With r2SCAN+rVV10, without spin-orbit coupling, averaged at 300 K, over all directions, we obtain for potassium lanthanum sulfide (KLaS<sub>2</sub>) (R-3m) an avg. m<sub>h</sub>* of 1.81 mₑ.

Calculations on cadmium hydroxide chloride (Cd(OH)Cl) (P-3m1) with r2SCAN+rVV10, averaged at 300 K yield an avg. m<sub>h</sub>* of 2.09 mₑ.

With r2SCAN+rVV10, without spin-orbit coupling, averaged at 300 K, over all directions, we obtain for Hf<sub>2</sub>Ba<sub>3</sub>K<sub>2</sub>O<sub>5</sub>ClF<sub>5</sub> (P4mm) an avg. m<sub>h</sub>* of 1.83 mₑ.

With r2SCAN, averaged at 300 K, over all directions, we obtain for pyrite-type GeN<sub>2</sub> (Pa-3) an avg. m<sub>h</sub>* of 0.56 mₑ.